Calculated properties

formula  space group  system  lab value  functional  result
NaTlMg2Cl6  P-31m, #162  -  -  r²SCAN+rVV10  volumetric mass density 3.10 g/cm³; E_hull (compound itself excluded from the hull) 33 meV per atom; cohesive energy Ec 3.48 eV atom⁻¹
LiSiBO4  Pc, #7  -  -  r2SCAN meta-GGA  volumetric mass density 2.77 g/cm³; E_hull (compound itself excluded from the hull) -4 meV per atom; cohesive energy Ec 6.17 eV atom⁻¹
Mg4ZnO5  C2/m, #12  -  -  r2SCAN meta-GGA  volumetric mass density 4.30 g/cm³; cohesive energy Ec 4.94 eV atom⁻¹
Ta4N5  I4/m, #87  -  -  r²SCAN+rVV10  volumetric mass density 13.20 g/cm³; E_hull (compound itself excluded from the hull) 41 meV per atom; cohesive energy Ec 7.71 eV atom⁻¹; DOS at EF 0.16 per eV per atom
AlZrTe  I4/mmm, #139  -  -  r²SCAN+rVV10  volumetric mass density 6.19 g/cm³; E_hull (compound itself excluded from the hull) 157 meV per atom; cohesive energy Ec 4.76 eV atom⁻¹; DOS at EF 0.39 per eV per atom
cubic CsFeO2  -  -  -  r²SCAN+U  volumetric mass density 4.71 g/cm³; E_hull (compound itself excluded from the hull) 23 meV per atom
Nb3Cl7  I4/m, #87  -  Nb3Cl7 (Cmce): density 3.78 g/cm³  r²SCAN+rVV10  volumetric mass density 3.94 g/cm³; cohesive energy Ec 4.49 eV atom⁻¹
rock-salt LaN  -  -  density 6.73 g/cm³, cohesive energy 6.26 eV per atom  DFT (PBE)  volumetric mass density 6.78 g/cm³; E_hull (compound itself excluded from the hull) 12 meV per atom; cohesive energy Ec 6.03 eV atom⁻¹; DOS at EF 0.04 per eV per atom
CsCdPO4  I-4, #82  -  -  r²SCAN+rVV10  volumetric mass density 4.03 g/cm³; E_hull (compound itself excluded from the hull) 75 meV per atom; cohesive energy Ec 4.60 eV atom⁻¹
PuPd2  I4/mmm, #139  -  -  DFT (PBEsol)  volumetric mass density 13.36 g/cm³; DOS at EF 4.25 per eV per atom
CdPbP14  Pnma, #62  -  -  r2SCAN meta-GGA  volumetric mass density 3.44 g/cm³; E_hull (compound itself excluded from the hull) -29 meV per atom; cohesive energy Ec 3.30 eV atom⁻¹
β-NbON  -  -  -  r2SCAN meta-GGA  volumetric mass density 6.35 g/cm³; E_hull (compound itself excluded from the hull) -68 meV per atom; cohesive energy Ec 6.68 eV atom⁻¹
W5Ga2C4  P-6m2, #187  -  -  r2SCAN meta-GGA  volumetric mass density 13.83 g/cm³; E_hull (compound itself excluded from the hull) 58 meV per atom; cohesive energy Ec 7.00 eV atom⁻¹; DOS at EF 0.25 per eV per atom
AgBa2O2I  R-3m, #166  -  -  r²SCAN+rVV10  volumetric mass density 5.30 g/cm³; E_hull (compound itself excluded from the hull) 51 meV per atom; cohesive energy Ec 4.52 eV atom⁻¹
PtTe4  C2/m, #12  -  -  r²SCAN+D4  volumetric mass density 7.51 g/cm³; E_hull (compound itself excluded from the hull) 148 meV per atom; DOS at EF 0.39 per eV per atom
MnP-type VAs  Pnma  no spin  VAs (Pnma): density 6.28 g/cm³  r2SCAN meta-GGA  volumetric mass density 6.90 g/cm³; cohesive energy Ec 4.34 eV atom⁻¹; DOS at EF 0.407 per eV per atom
Rh5Cu3  R-3m, #166  -  -  r2SCAN meta-GGA  volumetric mass density 11.23 g/cm³; E_hull (compound itself excluded from the hull) 32 meV per atom; DOS at EF 0.89 per eV per atom
hexagonal β-CuSCN  -  -  CuSCN (phase not stated): density 2843 kg/m³ (298 K)  r²SCAN+rVV10  volumetric mass density 3.04 g/cm³; cohesive energy Ec 4.78 eV atom⁻¹
K2AgVSe4  Fddd, #70  -  -  r²SCAN+rVV10  volumetric mass density 4.10 g/cm³; E_hull (compound itself excluded from the hull) -21 meV per atom; cohesive energy Ec 3.58 eV atom⁻¹
Ce2Ru2Al  Cmce, #64  -  -  r2SCAN meta-GGA  volumetric mass density 8.26 g/cm³; E_hull (compound itself excluded from the hull) 60 meV per atom; cohesive energy Ec 5.35 eV atom⁻¹; DOS at EF 1.17 per eV per atom
K2PdF6  P-3m1, #164  -  -  r²SCAN+rVV10  volumetric mass density 3.94 g/cm³; E_hull (compound itself excluded from the hull) -121 meV per atom; cohesive energy Ec 3.66 eV atom⁻¹
AgTaO3  R-3c, #167  -  AgTaO3 (perovskite type): density 9.244 g/cm³ (X-ray cell volume)  r2SCAN meta-GGA  volumetric mass density 9.23 g/cm³; E_hull (compound itself excluded from the hull) -1 meV per atom; cohesive energy Ec 6.10 eV atom⁻¹
CaNiO3  P6322  -  -  r²SCAN+U  volumetric mass density 4.00 g/cm³; E_hull (compound itself excluded from the hull) 8 meV per atom
CaNi2Al4Si3  P-3m1, #164  -  -  r2SCAN meta-GGA  volumetric mass density 3.47 g/cm³; E_hull (compound itself excluded from the hull) 39 meV per atom; cohesive energy Ec 4.42 eV atom⁻¹; DOS at EF 0.14 per eV per atom
Y2Os2Al  C2/c, #15  -  -  r2SCAN meta-GGA  volumetric mass density 9.38 g/cm³; E_hull (compound itself excluded from the hull) 52 meV per atom; cohesive energy Ec 6.03 eV atom⁻¹; DOS at EF 0.69 per eV per atom
Gd2SnI2  P-3m1, #164  -  -  r²SCAN+rVV10  volumetric mass density 6.34 g/cm³; E_hull (compound itself excluded from the hull) -19 meV per atom; cohesive energy Ec 4.27 eV atom⁻¹
rock-salt YTe  Fm-3m, #225  -  -  r2SCAN meta-GGA  volumetric mass density 6.14 g/cm³; E_hull (compound itself excluded from the hull) 36 meV per atom; cohesive energy Ec 4.71 eV atom⁻¹; DOS at EF 0.57 per eV per atom
elpasolite Rb2NaYF6  Fm-3m  -  -  r2SCAN meta-GGA  volumetric mass density 3.83 g/cm³; cohesive energy Ec 4.78 eV atom⁻¹
MgCo2Ge2  I4/mmm, #139  -  -  r2SCAN meta-GGA  volumetric mass density 6.49 g/cm³; E_hull (compound itself excluded from the hull) 84 meV per atom; cohesive energy Ec 3.87 eV atom⁻¹; DOS at EF 0.38 per eV per atom
NbIrSn  Pnma, #62  -  -  r2SCAN meta-GGA  volumetric mass density 11.95 g/cm³; E_hull (compound itself excluded from the hull) 362 meV per atom; cohesive energy Ec 5.89 eV atom⁻¹; DOS at EF 0.31 per eV per atom
ZrTi4Te4  I4/m  -  -  r2SCAN meta-GGA  volumetric mass density 6.55 g/cm³; E_hull (compound itself excluded from the hull) 25 meV per atom; cohesive energy Ec 4.50 eV atom⁻¹; DOS at EF 0.72 per eV per atom
full-Heusler MgPd2Sb  -  -  -  r2SCAN meta-GGA  volumetric mass density 8.72 g/cm³; cohesive energy Ec 3.71 eV atom⁻¹; DOS at EF 0.30 per eV per atom